r2SCAN predicts that a Ba_Hf center in ordered Hf0.5Zr0.5O2 (space group P-1) (atomically ordered alloy) (remark: this charge state isn't settled) has a Bader charge on Ba for defect charge state q = +1 of 1.60 e.
HSE06 on r²SCAN geometries predicts that a recoil event initiated on the aluminum sublattice of aluminum arsenide AlAs (space group F-43m) (individual trajectory, 144-atom cell, T = 0 K, struck atom bound to 4 As atoms and given 9.09 eV of kinetic energy, directed about 3° from [-1-1-1] and 68° from the direction of a bonding partner, As atom 4.2 Å forward along the recoil axis at a lateral offset of 2.1 Å) (remark: not checked against measurements) has an excess potential energy ΔE_pot over the pristine lattice at the trajectory's highest-energy snapshot of 7.99 eV.
r2SCAN gives an O atom (bonded to 3 In and 1 Ga; 4.00 Å from the defect) at an O vacancy holding one H (charge -1; as H on metal; the missing O was bonded to 4 In; nearest metals In at 2.1 Å, In at 2.2 Å, In at 2.3 Å, In at 2.4 Å and Ga at 2.7 Å) in amorphous In-Ga mixed oxide with a molar In-to-Ga ratio of 2:1 (remark: not checked against measurements; a learned potential made the glass; it may ionize in a larger cell; metals trap two of the electrons, and in HSE06 such forms are almost never as stable as charge +1; without the cell's charged background, about 0.2 eV higher per unit of positive charge; with the core hole its sign may differ) an initial-state O 1s core-level shift (CLS) from the mean O binding energy in the defect-free film of 0.17 eV and an initial-state oxygen 1s core-electron binding energy minus that of the same atom without the defect of 0.01 eV.
HSE06-D3(BJ)//r²SCAN+rVV10 gives the reaction Mn(acnac)* + Cl* + Hacnac(g) → Mn(acnac)2* + HCl(g) (acnac = 4-iminopent-2-en-2-olate) at a top Mn atom (originally bonded to 5 Cl) on MnCl2(10-14) surface (surface unit cell of 1.58 nm²) (remark: not checked against measurements) an energy change on ligand uptake of 0.46 eV.
r²SCAN+rVV10 gives polar orthorhombic (Pca21) HfO2 with Lu on 6.25% of the cation sites and compensating vacancies on 1.56% of the O sites ((001) film, -2% biaxial strain, Hf30Lu2O63 SQS cell, homogeneous polarization switching via the tetragonal phase) a volume per cation site (TS) of 32.43 Å^3 and a calculated energy band gap (at the transition state) of 4.3 eV.
r²SCAN on HSE06 geometries gives a Ca_Ga center in wurtzite GaN (charge +1, spin 1, about Cs symmetry, nucleus: Ga with 4 N at 1.94 to 1.95 Å, 4.68 Å from the atom with the most spin, mean of 2 alike) (remark: the sign means little, as η is near 1) a ⁶⁹Ga quadrupole coupling constant of 3.49 MHz.
r²SCAN ΔSCF on r²SCAN+rVV10 geometries predicts that a Ta atom (bonded to 5 I, and to O of the surface) of intact adsorbed TaI5 on α-cristobalite SiO2(101) surface with 4.9 single silanol groups per nm² (at a coverage of 0.61/nm²) (remark: not checked against measurements; less sure for a transition metal in a compound) has an EB(Ta 4f7/2) − EB(Ta 4f7/2 of Ta bonded to 5 I in gas-phase TaI5) of -0.25 eV, an initial-state contribution to the Ta 4f7/2 core-level shift relative to Ta bonded to 5 I in gas-phase TaI5 of 0.38 eV and a Ta 4f7/2 BE shift due to final-state effects, referenced to Ta with 5 bonded I neighbors in TaI5 vapor of -0.63 eV.
HSE06 gives interstitial Au in ScAl7N8 (space group Cm) (an ordered alloy) a nearest-neighbour distance dNN of Au (neighbour: N), charge +3 of 2.12 Å, a nearest-neighbour distance dNN of Au (neighbour: N), charge +1 of 1.96 Å, a nearest-neighbour distance dNN of Au (neighbour: N), charge -1 of 2.14 Å, a nearest-neighbour distance dNN of Au (neighbour: N), charge -2 of 2.14 Å and a nearest-neighbour distance dNN of Au (neighbour: Al), charge -3 of 2.19 Å.
r²SCAN on HSE06 geometries predicts that Hf_Al-Ti_Al in w-AlN (charge -1, spin 3/2, about C1 symmetry, nucleus: N with 2 Al at 1.80 to 1.82 Å, 1 Hf at 2.02 Å and 1 Ti at 2.07 Å, 2.07 Å from the atom with the most spin) (remark: the ground state is unsure) has a ¹⁴N NQCC of -0.69 MHz and a spin-up minus spin-down electron count in the atom's Voronoi cell of 0.104 electrons.
r²SCAN+rVV10 gives polar o-ZrO2 co-doped on the cation sublattice with Ge (6.25%) and Ti (6.25%) (zero external stress, one Zr28Ge2Ti2O64 SQS supercell, one domain, index 1 for the long axis and 3 for the polar axis, pointing along P relative to fluorite) (remark: not checked against measurements; the polar phase is strongly distorted; uncertain, as one strain is very soft) a d33 piezoelectric coefficient of -4.9 pm/V, a d31 piezoelectric coefficient of -5.1 pm/V, a d32 piezoelectric coefficient of -2.1 pm/V, a d15 piezoelectric coefficient of -8.5 pm/V and a d24 piezoelectric coefficient of 18.9 pm/V.
BEEF-vdW on rescaled rev-vdW-DF2 geometries gives substitutional Pd on the Si site 3.1 Å below the Ni-terminated δ-Ni2Si(100) surface (lattice parameters b < a < c) (remark: the same calculation in rev-vdW-DF2 missed its lab check on pure metals; the clean slab may be magnetic; a whole plane shifted sideways, so it may depend on the slab's size) a substitutional formation energy E_form (Pd supplied by solid palladium, Si removed to solid silicon) of 2.14 eV.
r2SCAN gives wurtzite GaN with Cr on 4.17% of the cation sites (stress-free, one quasi-random Ga46Cr2N48 cell) (remark: not checked against measurements; the gap is narrow, which makes responses unsure) a clamped static relative permittivity perpendicular to the c axis of 10.10 and a c-axis static dielectric constant, strain-clamped of 10.88.
ωB97M-V//ωB97X-D3(BJ) predicts that the gas-phase oxidative addition Pt(CH3)2(CO) + CH4 → PtH(CH3)3(CO) (remark: this method missed its lab check on transition metals' reaction enthalpies; a species has a lower, rearranged form) has an enthalpy of reaction at 298 K of 122.7 kJ mol⁻¹, a reaction free energy ΔG at 100 °C and 1 bar of 175.2 kJ mol⁻¹, a reaction free energy ΔG at 200 °C and 1 bar of 189.5 kJ mol⁻¹, a reaction free energy ΔG at 300 °C and 1 bar of 203.5 kJ mol⁻¹ and a reaction free energy ΔG at 400 °C and 1 bar of 217.4 kJ mol⁻¹.
r²SCAN ΔSCF gives an O atom (neighbours Ga at 1.88 Å (which has 4 O), Zn at 1.99 Å (4 O), Zn at 2.08 Å (5 O), Zn at 2.20 Å (4 O); 2.79 Å from the defect) at an O vacancy (charge 0; the missing O was bonded to 2 In and 2 Zn; nearest metals Zn at 1.4 Å, In at 1.8 Å, Zn at 2.3 Å, In at 3.1 Å and Zn at 3.2 Å) in amorphous In-Ga-Zn-O (In:Ga:Zn = 1:3:2) (remark: not checked against measurements; a learned potential made the glass) an O 1s XPS binding energy shift vs. the mean over O atoms in the defect-free film of 0.13 eV.
r2SCAN predicts that Be on C's site next to interstitial H in C (space group Fd-3m) (net spin 1 μB at charge 0 and 0 μB at charge -1) (remark: the carrier changes its orbital on the way; from an extrapolated curve; such barriers missed their lab check, and real ones can be far lower) has a ΔEb for hole capture, q = -1 (classical, from potential energy curves along the configuration coordinate) of 0.62 eV.
rev-vdW-DF2 gives the CoH(PF3)4 adsorbate on the Si termination of CoSi2(111) with an existing N(CH3)2 adlayer (2.7 N(CH3)2 nm⁻²) (1.49 nm² surface supercell) (remark: this method missed its lab check on clean surfaces) an adsorption energy (negative values indicate binding) of -0.81 eV and an adsorption energy penalty vs. the clean surface (positive = weaker binding) of -0.26 eV.